crystal & symmetry & system & functional & result \\
\hline
MgSc4Ag5 & P4/mmm & - & PBEsol & density of electronic states g(E) within roughly 0.4 eV on either side of the Fermi level 0.868 states/eV per atom \\
monoclinic ordered Sn0.4Ge0.2Si0.4 & C2/m & point defect As_{Ge}, substituted fraction x = 1/6 & HSE06 & density of electronic states g(E) within roughly 0.4 eV on either side of the Fermi level 0.255 states/eV per atom \\
tetragonal CuZnCr4S8 & I-4m2 & neutral point defect Cu_{Cr}, 28-atom simulation cell & BLYP & density of electronic states g(E) within roughly 0.4 eV on either side of the Fermi level 0.397 states/eV per atom; spin polarization around the Fermi energy 63.87 %; cell spin magnetic moment 17.12 μB; largest atomic spin magnetic moment 2.824 μB \\
monoclinic Ti3AgAl4 & P2/m & - & AM05 & density of electronic states g(E) within roughly 0.4 eV on either side of the Fermi level 0.745 states/eV per atom \\
La14YAl & P4/mmm & neutral La vacancy (site 3 of 5), 32-atom cell & mBEEF & density of electronic states g(E) within roughly 0.4 eV on either side of the Fermi level 1.540 states/eV per atom \\
tetragonal In5Se8 & I-4m2 & neutral point defect In_{Se} (3-fold site), 26-atom simulation cell & vdW-DF3-opt2 & density of electronic states g(E) within roughly 0.4 eV on either side of the Fermi level 0.181 states/eV per atom \\
monoclinic Y2IrSi & C2 & - & r²SCAN & density of electronic states g(E) within roughly 0.4 eV on either side of the Fermi level 0.669 states/eV per atom \\
monoclinic ordered Hf0.5Zr2.5PAs & Cm & - & HISS & density of electronic states g(E) within roughly 0.4 eV on either side of the Fermi level 0.350 states/eV per atom; energy relative to the composition-weighted average of Hf3PAs and Zr3PAs in their Cmcm forms 2.959 meV atom⁻¹ \\
monoclinic NiAg3Cu2Al8 & Pm & - & HSE06 & density of electronic states g(E) within roughly 0.4 eV on either side of the Fermi level 0.271 states/eV per atom; energy relative to the composition-weighted average of Ag2CuAl4 and Ni2CuAl4 in their R3m forms 13.89 meV atom⁻¹ \\
Nb3Mn2Ru & P4/mmm & Hf substituting for Nb (next to 8 Mn and 6 Nb), 1 in 12 & r²SCAN & density of electronic states g(E) within roughly 0.4 eV on either side of the Fermi level 0.538 states/eV per atom \\
rhombohedral BaCoO3 & R-3m & point defect Ir_{Co} (site 1 of 2), substituted fraction x = 1/6 & vdW-DF2 & density of electronic states g(E) within roughly 0.4 eV on either side of the Fermi level 0.579 states/eV per atom; spin polarization around the Fermi energy -52.94 %; cell spin magnetic moment 10 μB; largest atomic spin magnetic moment 2.341 μB \\
tetragonal VWGeSi3 & P4mm & point defect Ga_{Ge}, substituted fraction x = 1/4 & r2SCAN+rVV10 & density of electronic states g(E) within roughly 0.4 eV on either side of the Fermi level 0.322 states/eV per atom \\
hexagonal VRh3 & P63/mmc & - & r²SCAN & density of electronic states g(E) within roughly 0.4 eV on either side of the Fermi level 0.712 states/eV per atom \\
Pt4Pd3Al & C2/m & - & PBEsol & density of electronic states g(E) within roughly 0.4 eV on either side of the Fermi level 0.942 states/eV per atom \\
Pd8Al2Sb & C2/m & - & BEEF-vdW & density of electronic states g(E) within roughly 0.4 eV on either side of the Fermi level 0.403 states/eV per atom \\
trigonal UPdGa & P31m & neutral point defect V_{Ga}, 27-atom simulation cell & LDA & density of electronic states g(E) within roughly 0.4 eV on either side of the Fermi level 2.025 states/eV per atom; spin polarization around the Fermi energy 58.74 %; cell spin magnetic moment 18.36 μB; largest atomic spin magnetic moment 1.821 μB \\
Mo2CoAl9 & P1 & - & LDA & density of electronic states g(E) within roughly 0.4 eV on either side of the Fermi level 0.515 states/eV per atom \\
rhombohedral In3Te4 & R-3m & point defect Pd_{In} (site 1 of 2), substituted fraction x = 1/12 & SOGGA & density of electronic states g(E) within roughly 0.4 eV on either side of the Fermi level 0.347 states/eV per atom \\
orthorhombic Zn3In2Ge3N8 & Cmm2 & - & LDA & density of electronic states g(E) within roughly 0.4 eV on either side of the Fermi level 0.080 states/eV per atom \\
cubic CaAuBi & - & point defect Ag_{Ca}, substituted fraction x = 1/8 & HSE12s & density of electronic states g(E) within roughly 0.4 eV on either side of the Fermi level 0.124 states/eV per atom \\
orthorhombic YMn4Si2 & Cmmm & neutral point defect Mn_{Si}, 28-atom simulation cell & LDA & density of electronic states g(E) within roughly 0.4 eV on either side of the Fermi level 0.787 states/eV per atom \\
tetragonal MgVRu2 & P4/mmm & neutral point defect Vac_{Ru}, 32-atom simulation cell & TASK & density of electronic states g(E) within roughly 0.4 eV on either side of the Fermi level 0.612 states/eV per atom \\
orthorhombic MgTiOs2 & Cmmm & - & r2SCAN+SOC & density of electronic states g(E) within roughly 0.4 eV on either side of the Fermi level 0.845 states/eV per atom \\
AlB2-type YSi2 & - & point defect Li_{Si}, Li doping level: 6.25% & PBEsol & density of electronic states g(E) within roughly 0.4 eV on either side of the Fermi level 0.455 states/eV per atom \\